First-principles data

crystal	space group	system	method	remark	result
LaYRuPd	F-43m	-	DFT (PBEsol)	-	mean atomic volume 21 Å^3/atom
L12 Cu3Al	-	-	DFT (r2SCAN)	-	mean atomic volume 12 Å^3/atom
orthorhombic Y2Ni2Ga	Immm, no. 71	biaxially strained by +0.75% in the (001) plane	DFT (PBEsol)	without LO-TO splitting	highest Γ-point phonon frequency 206 cm^-1
hexagonal MgRh5	P-62m, no. 189	-	DFT (LDA)	-	average DOS within approximately ±0.2 eV of the Fermi level 1.167 states/eV per atom
tetragonal Ta3Zr5	P4/mmm, no. 123	-	DFT (PBEsol)	-	formation energy per atom 0.1 eV per atom
tetragonal AgCuCdSiTe4	I-4, no. 82	biaxially strained by +2% in the (110) plane	hybrid DFT (HSE06)	-	lowest q = 0 optical phonon frequency ν_opt (minus sign if imaginary) 38.54 cm^-1
monoclinic Sn2BiSbSe5	Cm, no. 8	-	HISS	-	mean atomic volume 30 Å^3/atom
orthorhombic Nb3VSn2	Amm2, no. 38	keeping the HfNb3Sn2 lattice	DFT (PBEsol)	-	lowest q = 0 optical phonon frequency ν_opt (minus sign if imaginary) 95.79 cm^-1
CsRb2Na3P2	R-3m	-	MACE-MPA-0 (machine-learned potential)	without LO-TO splitting	highest Γ-point phonon frequency 312 cm^-1
InGaSTe	P-3m1	-1.5% biaxial strain in the (0001) plane	rVV10	-	mean atomic volume 29 Å^3/atom
tetragonal Ga2AlBP4	P-42m, no. 111	keeping the Ga2AlBAs4 lattice	evGW@r2SCAN	-	calculated lowest direct band-gap energy E_dir 2.203 eV
orthorhombic B4P3Sb	Amm2, no. 38	-	DFT (r2SCAN)	-	a-axis lattice constant 3.331 Å; lattice parameter b 6.683 Å; cell length c 9.471 Å; density 4.063 g/cm³; mean nearest-neighbour distance 1.991 Å; distance from boron to the closest atom in its first coordination shell 1.925 Å
TiVPd2Si4	P4/mmm	-	hybrid DFT (HSE06)	-	mean atomic volume 14 Å^3/atom
monoclinic InSnIBr2	C2/m, no. 12	-	DFT (PBEsol)	-	reciprocal of the direction-averaged inverse hole effective mass 0.529 m_e; modulus of rigidity (Hill average) 5.41 GPa; Young's modulus (Voigt–Reuss–Hill average) 14.07 GPa; highest zone-center phonon frequency of the computed cell 154.7 cm^-1; excess enthalpy over a mechanical mixture of C2/m InSnI3 and C2/m InSnBr3 2.683 meV atom⁻¹; Poisson's ratio (Voigt–Reuss–Hill average) 0.301
cubic Ta2TiIr	Fm-3m, no. 225	-	HSE12s	-	average DOS within approximately ±0.2 eV of the Fermi level 0.592 states/eV per atom; mean Fermi velocity ⟨vF⟩ 4.365 10⁵ m/s; modulus of rigidity (Hill average) 65.12 GPa; Young's modulus (Voigt–Reuss–Hill average) 179.4 GPa; elastic stiffness c11 346.3 GPa; elastic stiffness c12 192.1 GPa
CaPdF6	Fm-3m	-	SevenNet-0 (machine-learned potential)	-	modulus of rigidity (Hill average) 17.92 GPa; Young's modulus (Voigt–Reuss–Hill average) 48.43 GPa; elastic stiffness c11 125.9 GPa; elastic stiffness c12 18.25 GPa; elastic stiffness c44 6.69 GPa; Poisson's ratio (Voigt–Reuss–Hill average) 0.351
monoclinic AuAlSSe	Pm, no. 6	keeping the InAlSSe lattice	r2SCAN+D3(BJ)	doubtful: a control may not isolate what it is meant to, or may not be quite as described	lowest q = 0 optical phonon frequency ν_opt (minus sign if imaginary) 14.34 cm^-1
tetragonal CaNi2P2	I4/mmm, no. 139	-	PBEsol+DMFT	-	maximum dynamically screened moment of a d shell in the paramagnetic state 0.057 μ_B; largest instantaneous d-shell magnetic moment 0.961 μ_B; ratio of the quasiparticle effective mass to the band mass 1.222
monoclinic Zn2HfO4	C2/m, no. 12	biaxially strained by +1% in the (010) plane	DFT (r2SCAN)	-	mean atomic volume 13 Å^3/atom
cubic PdCu4Sb	F-43m, no. 216	-	DFT (PBEsol)	-	formation energy per atom 0.0 eV per atom
trigonal Co2Ge2Si	P-3m1, no. 164	-	DFT (PBEsol)	-	bulk modulus B0 167 GPa
trigonal ScYAlN3	P-3m1, no. 164	-	MS0	doubtful: it includes the strain energy of another functional's geometry	formation energy per atom -1.6 eV per atom
triclinic SnPb3Cl4I4	P1, no. 1	-	DFT (LDA)	-	formation energy per atom -1.1 eV per atom
9R-BaRuO3	R-3m	+1.6% uniaxial strain along [0001]	DFT (PBEsol)	-	lowest q = 0 optical phonon frequency ν_opt (minus sign if imaginary) 48.31 cm^-1